[vdW-DF-C09] IrSr2H5 (I4mm) (remark: without LO-TO splitting): highest-frequency Γ mode without LO–TO splitting = 1931 cm^-1
[PBEsol] Th2N2Se (P-3m1): static dielectric constant = 21.4
[MACE-MPA-0 (machine-learned potential)] Ca2HfZrO6 (C2/m): ΔEf = -3.42 eV/atom
[PBEsol+D3(BJ)] Ba3SSe2 (Immm): polycrystalline transverse sound velocity = 2.275 km/s, Debye temperature ΘD from the average sound velocity = 234.8 K
[AM05] ScNaTe2 (P-421m): lowest ω_opt(Γ) (< 0 if imaginary) = -66.38 cm^-1
[PBEsol] ordered AlAs0.25Sb0.75 (P-4m2), -1% uniaxial strain along [100]: E_strained − E_unstrained = 0.739 meV per atom, uniaxial normal stress (compression negative) = -0.841 GPa
[optB86b-vdW] Sc2TiGa (P4/mmm), on the lattice of Sc2HfGa: density of states within about 0.2 eV of the Fermi energy = 1.040 states/eV per atom, ⟨vF⟩ = 2.653 10⁵ m/s
[PBEsol] Cu3Pd2 (C2/m): bulk resistivity at room temperature = 2.8 μΩ-cm